Computed values

[r2SCAN+rVV10] porous organosilicate glass (SiCOH) with two methyl groups to three Si (modelled as Si27C18O45H54), reaction Si-CH3 + HBr → Si-Br + CH4 of one molecule with one Si-CH3 bond, at one 1.84 Å bond picked for a low transition state, with the attacked Si bonded to 3 O and 1 C, and the leaving C to 3 H and 1 Si at angles of 111°, 111° and 111° to the bond (remark: this method missed its lab check on reaction energies; the glass is a bond-switching model): energy change on reaction (starting from the free gas and the empty glass, by-product lost to the gas phase, negative if energetically favoured) = -1.04 eV
[rev-vdW-DF2] pristine (110) face of RuAl, ordered monolayer of the phosphonic acid C11H26NO3P (R-PO(OH)2 → RPO3H* + ½ H2, R = 11-aminoundecyl) (remark: this kind of calculation missed its lab check; r2SCAN+rVV10's magnetism here may be an artefact): more stable of the coverages 3.19 and 3.99 by energy per molecule = 3.19 molecules/nm²
[PBEsol on HSE06 geometries] HfSiO4 [I41/amd], F on O's site next to La on Hf's site, charge -1, spin 1/2, about Cs symmetry, nucleus: F with 1 Si at 1.85 Å, 1 Hf at 2.37 Å and 1 La at 2.42 Å, part of the defect, 1.85 Å from the atom with the most spin (remark: this charge is never the stable one; in a test radical the isotropic part was over 25% off the all-electron value): isotropic part of the fluorine-19 hyperfine coupling = -3.81 MHz, ¹⁹F dipolar hyperfine coupling T (A∥ = A_iso + 2T) = 1.87 MHz
[harmonic transition-state theory on RPBE//rev-vdW-DF2] Mo–Cl bond scission in surface-bound Mo((CH₃)₃CN)2Cl₂, yielding Mo((CH₃)₃CN)2Cl* and Cl*, on a (110) molybdenum surface with 11.4 coadsorbed Si atoms per nm², 1.75 nm² cell (remark: the surface itself rearranges; may be too fast, as any rise to the separated fragments isn't counted): log10 of the reactive sticking coefficient at 300 °C = -13.6
[harmonic transition-state theory on r2SCAN+rVV10//rev-vdW-DF2] reaction Rh(EtCp)(chd)* + H* → Rh(chd)* + EtCpH* on Rh(211) precovered with 11.2 H per nm², 1.78 nm² cell, EtCpH: 1-ethylcyclopentadiene, chd: 1,3-cyclohexadiene (remark: the same calculation in rev-vdW-DF2 missed its lab check on clean surfaces' barriers; an earlier saddle may be higher; the slab's lower magnetic state isn't used; may be too fast, as any rise to the separated fragments isn't counted): log10 of the forward rate constant in site⁻¹ s⁻¹ at 200 °C and unit coverages = 5.7, log10 of the forward rate constant in site⁻¹ s⁻¹ at 300 °C and unit coverages = 7.2, log10 of the forward rate constant in site⁻¹ s⁻¹ at 400 °C and unit coverages = 8.3
[PBEsol on HSE06 geometries] InGaZnO₄ [No. 10], Li–Li complex (Li_Zn–Li_Zn), Ga and Zn ordered in rows, charge -1, spin 1/2, about Cs symmetry: N↑ − N↓ summed over all Ga atoms = -0.01 electrons, N↑ − N↓ summed over all In atoms = 0.00 electrons, N↑ − N↓ summed over all Li atoms = -0.01 electrons, N↑ − N↓ summed over all O atoms = 1.00 electrons, N↑ − N↓ summed over all Zn atoms = 0.01 electrons
[r2SCAN on r2SCAN+rVV10 geometries] bare Ge(100) in the p(2×2) buckled-dimer reconstruction, surface Ge atom (bonded to 3 Ge, and to Si of the adsorbate; 0.4 Å below the adsorbate-free surface's top heavy atom) beside the adsorbed product of the step SiH2(NEt2)2 → SiH2(NEt2)* + NEt2*, coverage 0.78 per nm² (remark: the product may have lower forms): ground-state Bader charge of Ge = -0.19 e, atoms-in-molecules (AIM) charge on Ge with the core vacancy present and its charge counted = -0.63 e
[DFT (r2SCAN)] HfO₂ (polar orthorhombic, No. 29) doped with Gd on 12.5% of cation sites and F on 6.25% of anion sites, stress-free, one quasi-random Hf28Gd4O60F4 cell, single domain, axis 1 the long one and 3 along the polarization as counted from fluorite (remark: not checked against measurements): C11 = 366 GPa, C22 = 382 GPa, C33 = 379 GPa, C23 = 132 GPa, C13 = 116 GPa, C12 = 143 GPa
[hybrid DFT (HSE06)] luzonite Ga₃AlAs₄, substitutional Ti impurity at the Al site, an ordered alloy (remark: less sure for a partly filled d or f shell; this method missed its lab check): ε(+/0) − Ev = 0.41 eV, donor ionization energy (+/0) = 1.27 eV, acceptor ionization energy (0/-) = 1.29 eV, Ec − ε(0/-) = 0.38 eV
[RPBE] Nb [Im-3m], Ti migration by the vacancy mechanism, path: the lowest for long-range travel, on Nb's site, paired with a vacancy of Nb (remark: an unconfirmed saddle): diffusion barrier = 0.51 eV
[LAK on r2SCAN+rVV10 geometries] N_S-doped HfS₂ (P-3m1) at 5.56% site fraction, 1.7×10²¹ N/cm³, bulk layered crystal, periodic array of neutral dopants, at the undoped r2SCAN+rVV10 lattice, no spin-orbit coupling (remark: the same calculation in HSE06 missed its lab check): m_opt (pristine host, rigid-band model, equal hole density) = 0.929 m0, unscreened plasma energy of the undoped host in the rigid-band approximation at the same hole concentration = 1.57 eV
[PBE0-D3(BJ) on r2SCAN+rVV10 geometries] vitreous CaMgSi₂O₆, reaction Si-O + HF → Si-F + H-O of one molecule with one Si-O bond, mean over 2 typical bonds (remark: barely checked against measurements; a learned potential made the glass; probably about 0.2 eV too low, to judge by coupled cluster on molecules; the search is unsure in glasses with a metal; many such bonds gave no path; the molecule may have easier ways to react; includes the molecule's move from another atom, where it may react more easily): barrier to reaction from the molecule's energetically most favourable state beside the bond = 1.56 eV